Computed values

formula, symmetry, system, method, oxygen-17 hyperfine interaction tensor eigenvalue closest to zero [MHz], oxygen-17 hyperfine interaction tensor eigenvalue with the middle absolute value [MHz], principal component of A(¹⁷O) with the largest absolute value [MHz], core contribution to the ¹⁷O Fermi contact term [MHz]
alpha-quartz SiO2, P3221, "Cr on Si's site, charge +1, spin 1/2, about C2 symmetry, nucleus: O with 2 Si at 1.60 to 1.62 Å, 3.54 Å from the atom with the most spin, mean of 2 alike", hybrid DFT (HSE06), -0.86, -0.93, -2.35, 0.15